Simulation summary

1. TiZrNTe2 (R3m, #160), 2D form, 2L: r²SCAN (remark: doubtful) vacuum work function 4.47 eV
2. ZrCuSiP (P4/nmm), (100) surface, 3.6 Å film: PBEsol DOS near E_F (about ±0.2 eV) 0.410 states/eV per atom
3. Fe2PBr (P4mm, #99), 2D form, 1 monolayer: PBE+rVV10L net spin moment 1.25 Bohr magnetons per atom
4. W3MoTe8 (Pm, #6): r²SCAN (remark: doubtful: it includes the strain energy of another functional's geometry) ΔE_f -0.15 eV per atom
5. NaLiBa5CaN2 (Amm2, #38): PBE+D3(BJ) DOS near E_F (about ±0.4 eV) 0.753 states/eV per atom
6. ferroelectric LiTaO3 (R3c), (11-20) surface, 7.8 Å film: MACE-MPA-0 (machine-learned potential) γ_surf 1.22 J/m^2
7. Ge5SiP6 (Cm, #8), 2D form, 1 monolayer: PBE+D3(BJ) cleavage energy 0.47 J/m^2
8. Si3GeCSn (P1, #1): PBE (remark: doubtful: it includes the strain energy of another functional's geometry) energy of mixing ΔE_mix (reference states: Si3Ge2Sn and Si3C2Sn, both in space group Cm) -3.806 meV atom⁻¹